First-principles data

Task: estimate the GW (G₀W₀@r2SCAN) result for a H dopant on an O site (site 1 of 2) in SiO$_2$ (silicon dioxide) [P6$_3$22] (1 of 24 replaced) (remark: doubtful).
Answer: calculated largest gap near E$_F$ 4.359 eV
When undoped SiO2 (α-quartz, P3121) is measured, the band gap is 8.9 eV.

Q: What does r2SCAN+rVV10 give for an As dopant on a S site (site 2 of 3) in NbW$_3$S$_3$Se$_5$ [Pm] (1 of 6 replaced) (remark: doubtful)?
A: The cell length c is 12.72 Å.

Task: estimate the vdW-DF2 result for a (110) slab of BaPdZnSb$_2$ [P4/nmm] (film thickness 7.1 Å) (remark: doubtful: it includes the strain energy of another functional's geometry).
Answer: surface energy γ 0.44 J/m^2

Task: estimate the r²SCAN result for a neutral vacant Hf site in NaCl-type hafnium monocarbide (54-site supercell) (remark: doubtful: the cell's symmetry or starting geometry may have kept it from a lower structure).
Answer: average outward breathing displacement of the defect's nearest neighbours 0.103 Å and largest displacement of a host atom 0.103 Å

Q: What does HSE06 give for a neutral Tl vacancy in KTlAu2Te2 [P-3m1] (24-atom cell, from the pure elements) (remark: doubtful: it includes the strain energy of another functional's geometry)?
A: The defect formation enthalpy ΔH$_f$ is 0.86 eV.

Q: What does r²SCAN give for ScMnNi$_3$Cu$_3$ [R3]?
A: The electronic density of states near the Fermi level (within about 0.4 eV) is 0.537 states/eV per atom, the near-E$_F$ spin polarization is -10.99 %, the largest local spin magnetic moment μ$_{spin}$ is 3.930 μ_B and the energy of mixing ΔE$_{mix}$ (reference states: Sc$_2$Ni$_3$Cu$_3$ and Mn$_2$Ni$_3$Cu$_3$, both in space group R32) is 8.639 meV per atom.

Task: estimate the r²SCAN result for Bi substituting for Mg in MgC2 [P42/mnm] (1 in 16).
Answer: lattice parameter along the a axis 3.974 Å, cell length c 4.958 Å, doped-site bond distance d$_{avg}$, averaged over the 2 nearest neighbours 2.414 Å and atomic volume change ΔΩ/Ω$_0$ 2.375 %

Q: What does PET-MAD-S 1.6 (machine-learned potential) give for Cd$_2$SnSe$_4$ [Fmm2]?
A: The average volume per atom is 29.9 Å3/atom.

Task: estimate the PBEsol result for a Cd dopant on an Al site in ordered Ga$_{0.75}$Al$_{0.25}$Sb [Pm] (1 of 4 replaced).
Answer: ΔE$_{sub}$ 0.59 eV

Q: What does r²SCAN give for a (100) slab of ScZrTiAl [P4/nmm] (film thickness 8.3 Å)?
A: The electronic density of states near the Fermi level (within about 0.2 eV) is 1.222 states/eV per atom.

Q: What does r²SCAN give for a Sr dopant on a K site (site 2 of 2) in K$_2$PbHgCl$_6$ [R3] (1 of 6 replaced)?
A: The ΔE$_{sub}$ is -1.76 eV.

Q: What does PET-MAD-S 1.6 (machine-learned potential) give for a neutral vacant Ga site in RuGa$_2$Al$_6$ [P31m] (27-site supercell, all Δμ = 0 relative to the elemental phases)?
A: The defect formation enthalpy ΔH$_f$ is 0.91 eV.